When a neutral Ag vacancy in tetragonal silver gallium sulfide (Ag-rich chemical potentials) is calculated with r2SCAN, the E$_{form}$ is 1.0 eV.